r²SCAN gives AlRu2Sc6 [Immm] an average interband ε₂ between 800 and 2500 nm of 43. r²SCAN predicts that Zr6Zn5Al [Immm] has an average interband ε₂ between 800 and 2500 nm of 26.